Simulation summary

formula & space group & case & theory & remark & result \\
\hline
Hg$_{2}$Au$_{5}$Mg & I4/mmm & - & DFT (PBEsol) & without LO-TO splitting & highest-frequency Γ mode without LO–TO splitting 237 1/cm \\
Sc2Zr3Co2 & C2/m & - & DFT (PBEsol) & without LO-TO splitting & highest-frequency Γ mode without LO–TO splitting 218 1/cm \\
PdCs$_{2}$IClBr$_{2}$ & Pm & - & DFT (r2SCAN) & - & shear modulus (VRH average) 5.67 GPa; E$_{Hill}$ 14.18 GPa; polycrystalline Poisson's ratio ν (Hill average) 0.250; polycrystalline longitudinal elastic wave velocity v$_{l}$ 2.106 km s⁻¹; speed of sound (shear waves, polycrystal) 1.215 km s⁻¹ \\
CrMo$_{8}$ & I4/mmm & - & DFT (PBEsol) & - & lowest optical phonon frequency at Γ (imaginary shown as negative) 145.9 1/cm \\
Nb$_{3}$CrC$_{2}$N$_{2}$ & P3m1 & - & HSE12+SOC & - & DOS within ~0.2 eV of E$_{F}$ 0.191 states/eV per atom \\
Cs2ZnI4 & P21/m & - & TASK & doubtful & orientationally averaged effective hole mass (harmonic average) 0.814 m_0 \\
Cu$_{4}$PtAl$_{3}$ & P2/m & - & DFT (r2SCAN) & - & E$_{f}$ -0.34 eV atom⁻¹ \\
Al$_{2}$AuAgO$_{4}$ & C2 & - & rev-vdW-DF2 & doubtful & orientationally averaged effective hole mass (harmonic average) 1.843 m_0 \\
RuCrP & Pnma & +0.8% biaxial strain parallel to (001) & SevenNet-l3i5 (machine-learned potential) & - & cell volume per atom 13.2 A^3/atom \\
C$_{7}$H$_{7}$BrO$_{4}$ & P$\bar{1}$ & - & r²SCAN+D3(BJ) & - & E$_{f}$ -0.55 eV atom⁻¹ \\
Sc2OsAu & P4/mmm & - & PET-OMat-S (machine-learned potential) & - & shear modulus (VRH average) 53.98 GPa; E$_{Hill}$ 140.9 GPa; elastic stiffness constant C$_{11}$ 220.2 GPa; elastic stiffness constant C$_{12}$ 78.61 GPa; elastic stiffness constant C$_{13}$ 89.28 GPa; elastic stiffness constant C$_{33}$ 145.4 GPa \\
Ge$_{7}$C & Pmm2 & +2% biaxial strain parallel to (010) & optB88-vdW & - & DOS within ~0.2 eV of E$_{F}$ 0.075 states/eV per atom \\